Calculated properties

## alpha-quartz silica (space group P3₂21, no. 154), C_Si, charge -1, spin 1/2, about C1 symmetry, nucleus: O with 1 C at 1.33 Å and 1 Si at 1.60 Å, 1.33 Å from the atom with the most spin
PBEsol on HSE06 geometries results
remark: this charge is never the stable one
¹⁷O isotropic hyperfine coupling constant: -88.7 MHz
b(¹⁷O) in A∥ = a + 2b: -12.7 MHz
eQV_zz/h at the ¹⁷O nucleus: -9.75 MHz
Voronoi atomic spin population ρ: 0.088 electrons

## m-hafnium oxide, La_Hf, charge +2, spin 3/2, about C1 symmetry, nucleus: O with 3 Hf at 2.13 to 2.28 Å and 1 O at 2.37 Å, with the most spin
r2SCAN on HSE06 geometries results
remark: a lower, rearranged state exists; in a test radical the isotropic part was over 25% off the all-electron value
¹⁷O isotropic hyperfine coupling constant: -27.3 MHz
b(¹⁷O) in A∥ = a + 2b: -34.4 MHz